Computed values

Within r2SCAN on HSE06 geometries, a defect pair of a C-on-Si antisite and an O-for-C substitution (C_Si–O_C) in 4H-silicon carbide (4H polytype, charge +1, spin 1/2, on the hexagonal site of C and the quasi-cubic site of Si, about Cs symmetry, nucleus: C with 4 Si at 1.88 to 1.90 Å, 4.42 Å from the atom with the most spin) is found to have a N↑ − N↓ in the atom's Voronoi cell of 0.018 electrons. A defect pair of a F-for-O substitution and a N-for-O substitution (F_O–N_O) in bixbyite yttria (charge -1, spin 1/2, about C1 symmetry, nucleus: Y with 6 O at 2.28 to 2.34 Å, 3.84 Å from the atom with the most spin) was studied in hybrid DFT (HSE06) (remark: this charge is never the stable one), where its N↑ − N↓ in the atom's Voronoi cell equals 0.117 electrons, its atomic s spin population ρs (PAW sphere) equals 0.006 electrons, its net p-electron spin within the atom's projector augmented-wave sphere equals 0.012 electrons, its atomic d spin population ρd (PAW sphere) equals 0.060 electrons and its f component of the site's PAW-sphere spin magnetisation equals 0.002 electrons. A Re-for-Si substitution (Re_Si) in zinc-blende Si₀.₅Ge₀.₅ (an ordered alloy, charge 0, spin 1/2, about D2d symmetry, nucleus: Si with 4 Ge at 2.40 Å, 7.85 Å from the atom with the most spin, mean of 4 alike) was studied in r2SCAN on HSE06 geometries, where its N↑ − N↓ in the atom's Voronoi cell equals -0.002 electrons. Within PBEsol on HSE06 geometries, a defect pair of a La-for-Zr substitution and a Ta-for-Hf substitution (La_Zr–Ta_Hf) in ordered Hf₀.₅Zr₀.₅O₂ (Pc) (polar orthorhombic phase, Hf and Zr in alternate (001) planes, charge +1, spin 1/2, about C1 symmetry, nucleus: La with 8 O at 2.29 to 2.88 Å, part of the defect, 2.32 Å from the atom with the most spin) (remark: a lower, rearranged state exists) is found to have a N↑ − N↓ in the atom's Voronoi cell of 0.035 electrons. Ti in an interstitial position (Tiᵢ) in diamond cubic silicon (charge 0, spin 1, about C3v symmetry, nucleus: Si with 4 Si at 2.35 to 2.42 Å and 1 Ti at 2.75 Å, 2.75 Å from the atom with the most spin, mean of 3 alike) was studied in DD-PBE0 on HSE06 geometries (remark: the ground state is unsure), where its N↑ − N↓ in the atom's Voronoi cell equals 0.093 electrons. Within PBEsol on HSE06 geometries, a defect pair of a Ga-for-Zr substitution and a Nb-for-Zr substitution (Ga_Zr–Nb_Zr) in m-zirconium dioxide (charge -1, spin 1/2, about C1 symmetry, nucleus: Zr with 7 O at 2.06 to 2.27 Å, 3.43 Å from the atom with the most spin) is found to have a N↑ − N↓ in the atom's Voronoi cell of 0.013 electrons. A defect pair of a Ga-for-Sn substitution and H in an interstitial position (Ga_Sn–Hᵢ) in rutile stannic oxide (charge +1, spin 1/2, about C1 symmetry, nucleus: Sn with 6 O at 2.00 to 2.18 Å, 2.18 Å from the atom with the most spin) was studied in hybrid DFT (HSE06), where its N↑ − N↓ in the atom's Voronoi cell equals -0.006 electrons, its atomic s spin population ρs (PAW sphere) equals -0.003 electrons, its net p-electron spin within the atom's projector augmented-wave sphere equals -0.006 electrons, its atomic d spin population ρd (PAW sphere) equals -0.003 electrons and its f component of the site's PAW-sphere spin magnetisation equals 0.001 electrons. Within r2SCAN on HSE06 geometries, a defect pair of a Sc-for-Al substitution and a N vacancy defect (Sc_Al–Vac_N) in w-aluminum nitride (charge 0, spin 1/2, about Cs symmetry, nucleus: Al with 4 N at 1.86 to 1.90 Å, 3.26 Å from the atom with the most spin, mean of 2 alike) is found to have a N↑ − N↓ in the atom's Voronoi cell of 0.003 electrons. A Co-for-Hf substitution (Co_Hf) in hafnon (hafnium orthosilicate) (charge -2, spin 3/2, about Cs symmetry, nucleus: O with 1 Si at 1.61 Å, 1 Hf at 2.16 Å and 1 Co at 2.19 Å, 2.19 Å from the atom with the most spin) was studied in r2SCAN on HSE06 geometries, where its N↑ − N↓ in the atom's Voronoi cell equals 0.024 electrons. Within hybrid DFT (HSE06), a defect pair of a Ba-for-Hf substitution and a Ti-for-Hf substitution (Ba_Hf–Ti_Hf) in monoclinic hafnia (P2₁/c) (charge -1, spin 1/2, about C1 symmetry, nucleus: Hf with 7 O at 1.98 to 2.31 Å, 2.23 Å from the atom with the most spin) (remark: this charge is never the stable one) is found to have a N↑ − N↓ in the atom's Voronoi cell of -0.013 electrons, a net p-electron spin within the atom's projector augmented-wave sphere of -0.001 electrons and an atomic d spin population ρd (PAW sphere) of -0.012 electrons. Within DD-PBE0 on HSE06 geometries, Os on Ga's site in zinc-blende GaAs (F-43m) (charge 0, spin 1/2, about C3v symmetry, nucleus: Ga with 4 As at 2.45 Å, 8.09 Å from the atom with the most spin, mean of 3 alike) (remark: sensitive to the k-mesh) is found to have a N↑ − N↓ in the atom's Voronoi cell of 0.006 electrons. Within DD-PBE0 on HSE06 geometries, an Ag-for-In substitution (Ag_In) in bixbyite indium(III) oxide (Ia-3) (charge +1, spin 1/2, on the In site with 6 O at a mean 2.18 Å, about Ci symmetry, nucleus: In with 6 O at 2.12 to 2.26 Å, 3.37 Å from the atom with the most spin, mean of 2 alike) is found to have a N↑ − N↓ in the atom's Voronoi cell of -0.002 electrons. Cr on La's site in hexagonal La2O3 (P-3m1) (charge -2, spin 5/2, about C1 symmetry, nucleus: La with 7 O at 2.35 to 2.95 Å, 3.37 Å from the atom with the most spin, mean of 2 alike) was studied in r2SCAN on HSE06 geometries (remark: this charge is never the stable one; the ground state is unsure), where its N↑ − N↓ in the atom's Voronoi cell equals 0.026 electrons. Pt on C's site in C (Fd-3m) (charge +1, spin 1/2, about C3v symmetry, nucleus: C with 4 C at 1.50 to 1.56 Å and 1 Pt at 2.52 Å, 1.5 Å from the atom with the most spin, mean of 3 alike) was studied in r2SCAN on HSE06 geometries, where its N↑ − N↓ in the atom's Voronoi cell equals -0.002 electrons. Within hybrid DFT (HSE06), an In-on-P antisite (In_P) in zinc-blende indium(III) phosphide (F-43m) (charge +2, spin 1, about C3v symmetry, nucleus: In with 4 In at 2.85 to 3.34 Å, part of the defect and with the most spin) (remark: the ground state is unsure) is found to have a N↑ − N↓ in the atom's Voronoi cell of 0.647 electrons, an atomic s spin population ρs (PAW sphere) of 0.003 electrons, a net p-electron spin within the atom's projector augmented-wave sphere of 0.590 electrons and an atomic d spin population ρd (PAW sphere) of 0.017 electrons. Within r2SCAN on HSE06 geometries, vanadium (V, which isn't a vacancy) on Si's site in beta-Si3N4 (P63/m) (charge -1, spin 1, about Cs symmetry, nucleus: V with 4 N at 1.88 to 1.94 Å, part of the defect and with the most spin) is found to have a N↑ − N↓ in the atom's Voronoi cell of 1.778 electrons. A defect pair of a F-for-O substitution and a Mg-for-Al substitution (F_O–Mg_Al) in theta-aluminum oxide (C2/m) (charge -1, spin 1/2, on the O site with 3 Al at a mean 1.83 Å and the Al site with 6 O at a mean 1.93 Å, about C1 symmetry, nucleus: F with 2 Al at 1.85 to 1.89 Å and 1 Mg at 2.14 Å, part of the defect, 1.89 Å from the atom with the most spin) was studied in r2SCAN on HSE06 geometries (remark: this charge is never the stable one), where its N↑ − N↓ in the atom's Voronoi cell equals 0.080 electrons. A Cr-for-Si substitution (Cr_Si) in sinoite (disilicon dinitride oxide) (charge 0, spin 1, about C1 symmetry, nucleus: Si with 1 O at 1.62 Å and 3 N at 1.71 to 1.73 Å, 3.14 Å from the atom with the most spin) was studied in r2SCAN on HSE06 geometries, where its N↑ − N↓ in the atom's Voronoi cell equals 0.009 electrons. Pt on Ga's site in β-Ga2O3 (C2/m) (charge 0, spin 1/2, on the Ga site with 6 O at a mean 2.00 Å, about C1 symmetry, nucleus: Ga with 6 O at 1.94 to 2.06 Å, 3.1 Å from the atom with the most spin) was studied in r2SCAN on HSE06 geometries, where its N↑ − N↓ in the atom's Voronoi cell equals -0.001 electrons.